Simulation summary

The (0001) surface of hcp Ag (P63/mmc) (11.7 Å film) was studied in PBEsol, where its surface energy equals 1.0 J m-2. As measured, Ag (Fm-3m) has a mean surface energy of 1.14 J/m².
the (110) RuCoAl2 surface (P4/mmm, tetragonal) (film 4.1 angstroms in thickness) was studied in PBEsol, where its surface energy equals 2.6 J m-2.
the (110) Au3Cu surface (P4/mmm, tetragonal) (film 8.1 angstroms in thickness) was studied in PET-OMAD-S (machine-learned potential), where its surface energy equals 1.3 J m-2.
the (0001) corundum-type Ga2O3 surface (film 6.8 angstroms in thickness) was studied in revTPSS (remark: doubtful: it includes the strain energy of another functional's geometry), where its surface energy equals 1.0 J m-2.